First-principles data

- Ru3 Sn7 (Im3̄m, #229): r²SCAN+rVV10 calculated gap between filled and empty levels 0.000 eV
- S1 Se7 Sn2 Ti2 (P1, #1): DFT-LDA density of states within about 0.4 eV of the Fermi level 0.424 states/eV per atom
- Sr1 Zn2 (P6/mmm, #191), (112̄0) face, 11.1 Å slab: HSE (remark: doubtful: it includes the strain energy of another functional's geometry) surface energy 0.75 J/m2
- Co4 Ni3 Ru1 (P4/mmm, #123): DFT-LDA magnetic moment 0.84 μB/atom
- Co4SnSb12 (Im-3): r²SCAN lattice constant a 9.138 Å
- H2 S2 Se1 Th2, Te at the Se position (Te_{Se}) in a sheet, substitution level 1/4: rMS-RPBEl calculated widest gap near the Fermi level 2.949 eV, calculated gap between filled and empty levels 2.949 eV
- Co1 Ge4 La2 Pt1 (Amm2, #38), (110) face, 6.1 Å slab: r²SCAN density of states within about 0.2 eV of the Fermi level 0.500 states/eV per atom
- Cd3 Hg1 Se2 Te2 (Pm, #6), Sb at the Se position (Sb_{Se}) (next to 3 Cd and 1 Hg), substitution level 1/8: MS-B86bl (remark: doubtful) net spin moment of the cell 0.446 μB, largest spin moment on one atom 0.079 μB
- Mo1 S2 Te2 W1 (P6̄m2, #187), Nb at the Mo position (Nb_{Mo}), substitution level 1/4: SevenNet-l3i5 (machine-learned potential) (remark: doubtful: it includes the strain energy of another functional's geometry) substitution energy -0.41 eV
- Al8 Co1 Cu4 Rh3 (Imm2, #44): GGA-PBEsol calculated band gap 0.00 eV
- monoclinic gallium sesquisulfide (Cc, #9), Rh at the Ga position (Rh_{Ga}) (site 2 of 2), substitution level 1/12: HSE substitution energy 2.55 eV
- Be1 Cd1 Se2 (Pmn2₁, #31), (100) face, 7.8 Å slab: HSE mean distance to the nearest neighbour 2.293 Å, distance between the film's outermost nuclei 6.600 Å, shortest distance between two atoms 2.160 Å